Calculated properties

| crystal | space group | case | theory | result |
|---|---|---|---|---|
| Ta7AlC8 | #225 | - | DFT (r2SCAN) | theoretical density 13.20 g/cc; energy above the lowest-energy combination of other phases 47 meV atom⁻¹; E_coh 8.06 eV atom⁻¹; electronic density of states at the Fermi level N(EF) 0.26 per eV per atom |
| Tl3HgRu4O14 | #166 | - | DFT (r2SCAN) | theoretical density 8.95 g/cc; energy above the lowest-energy combination of other phases -8 meV atom⁻¹; E_coh 4.26 eV atom⁻¹; electronic density of states at the Fermi level N(EF) 0.27 per eV per atom |
| Co3Ni12Bi | #123 | - | DFT (r2SCAN) | theoretical density 9.91 g/cc; energy above the lowest-energy combination of other phases 107 meV atom⁻¹; E_coh 4.42 eV atom⁻¹; electronic density of states at the Fermi level N(EF) 1.03 per eV per atom |
| Ti2TaN3 | P63/mmc | no spin | DFT (r2SCAN) | theoretical density 8.95 g/cc; E_coh 7.01 eV atom⁻¹; electronic density of states at the Fermi level N(EF) 0.321 per eV per atom |